a-InGaZnO₄ (6.9 OH/nm²), those unreacted O-H bonds that were held in place (6 per cell) around the step O-WF5* + H2O → O-WF4(OH)* + HF (earlier: WF6 binds at O-H and loses F as HF), 1.2 nm² cell | finite-field PBEsol (remark: not checked against measurements; one small patch, and a learned potential made the glass; each bond is taken as a local mode) | total infrared stretching intensity before the reaction step, polarised perpendicular to the surface: 175 km/mol